Calculated properties

Calculations on MgCdGe2As4 (I-4) with LDA yield a GH of 27.04 GPa, an aggregate Young's modulus Y (VRH) of 70.80 GPa, a highest zone-center phonon frequency of the computed cell of 302.4 1/cm, a ΔH_mix relative to CdGeAs2 (I-42d) and MgGeAs2 (I-42d) of -0.772 meV atom⁻¹, a VRH Poisson's ratio of 0.309 and a longitudinal acoustic velocity (polycrystalline average) of 4.464 km s⁻¹.
Calculations on the (100) surface of Ca2Au2Pb (P4/mbm) (11.7 Å film) with PBE+D3 yield a computed band gap of 0.00 eV.
With PBE+D3(BJ), we obtain for the (110) surface of cubic BAs (F-43m) (10.2 Å film) (remark: doubtful: it includes the strain energy of another functional's geometry) a specific surface energy of 1.83 J m⁻².
Calculations on YScN2 (No. 12) with PBEsol yield a lowest zone-center optical phonon frequency (negative if imaginary) of 103.6 1/cm.
With optB88-vdW, we obtain for a neutral Ga-on-Al antisite defect (site 2 of 2) in GaAl2N3 (No. 36) (48 atoms per supercell, pure elements as reference) (remark: doubtful: it includes the strain energy of another functional's geometry) a defect formation energy of 2.24 eV.
With r2SCAN, we obtain for Sc3CoC4 (100) (No. 71) (slab thickness = 5.1 Å) a specific surface energy of 2.47 J m⁻².
With PBE, we obtain for RuNiAl3 (110) (No. 107) (slab thickness = 6.5 Å) a vacuum work function of 4.79 eV.
Calculations on the (10-10) surface of K2GeF6 (P-3m1) (4.9 Å film) with RPBE yield an electron affinity of 0.53 eV.
Calculations on an In-for-Si substitution in FeB-type TiSi (substitution level 1/16) with r2SCAN yield an electronic density of states near the Fermi level (within about 0.4 eV) of 0.411 states/eV per atom.
With PET-MAD-S 1.6 (machine-learned potential), we obtain for the (010) face of shcherbinaite (V2O5) (slab thickness = 17.5 Å) a specific surface energy of 0.73 J m⁻².
Calculations on Sr2HfZrS2O4 (No. 87) with LDA yield a conduction-band effective mass of 0.57 m0.
Experiment gives VN (Fm-3m) a work function of 2.75 eV (thermionic emission). With PBEsol, we obtain for WC-type VN (11-20) (slab thickness = 6.9 Å) a vacuum work function of 4.16 eV.